Br3 In1 Sn1 (R3c, no. 161), Mn substituting for In, on 1 of 6 sublattice sites | r2SCAN (remark: doubtful: it includes the strain energy of another functional's geometry) | substitution energy E_sub 0.86 eV
HfSn2PtSe8, Ga substituting for Sn (site 2 of 2) in a sheet, 1 in 6 | r2SCAN+D3(BJ)-ATM | substitution energy E_sub 0.55 eV
Ag1 Ca3 Mg2 (P4/mmm, no. 123), Zn substituting for Mg, on 1 of 8 sublattice sites | vdW-DF-cx (remark: doubtful: it includes the strain energy of another functional's geometry) | substitution energy E_sub -0.03 eV
Ba2 Fe1 O6 Ta1 (Fm3̄m, no. 225), Sn substituting for Fe, on 1 of 4 sublattice sites | r2SCAN+rVV10 (remark: not the ground state; doubtful: the run may have ended in a false, metastable or unconverged electronic or spin state) | substitution energy E_sub -0.23 eV
AlB2-type YB₂, Pb substituting for Y, on 1 of 8 sublattice sites | HSE06 | substitution energy E_sub 4.25 eV
As1 Ca2 Cd1 Sb1 (Cmc2₁, no. 36), Bi substituting for Cd, on 1 of 6 sublattice sites | r2SCAN | substitution energy E_sub 2.12 eV
Ba3 Ga2 Ge2 (Immm, no. 71), Zn substituting for Ga, on 1 of 10 sublattice sites | PBEsol | substitution energy E_sub 0.53 eV
Hf3Ti2Ge3 (P63/mcm), Si substituting for Ge, 1 in 12 | HSE06 | substitution energy E_sub -0.16 eV
P1 Pt5 Ti1 (P4/mmm, no. 123), S substituting for P, on 1 of 4 sublattice sites | r2SCAN+SOC | substitution energy E_sub 2.00 eV
Al3 Mo4 (I4/mmm, no. 139), W substituting for Mo (next to 6 Al and 8 Mo), on 1 of 20 sublattice sites | r2SCAN+rVV10 | substitution energy E_sub 0.27 eV
Ga6NP2As3 (Pm), Al substituting for Ga (site 6 of 6), 1 in 12 | r2SCAN+rVV10+SOC | substitution energy E_sub -0.34 eV
Cl4 Fr2 Mn1 (I4/mmm, no. 139), O substituting for Cl (next to 2 Mn), on 1 of 16 sublattice sites | r2SCAN (remark: doubtful: it includes the strain energy of another functional's geometry) | substitution energy E_sub 0.93 eV